First-principles data

Si, Na_Si | DD-RSH-CAM | minimum Na–Si interatomic distance in charge state -2: 2.67 Å | Na off-site displacement, q = -2: 1.08 Å
FeSi-type RuSi, Na_i | hybrid DFT (HSE06) (remark: this charge state isn't settled) | minimum Na–Si interatomic distance in charge state +1: 2.26 Å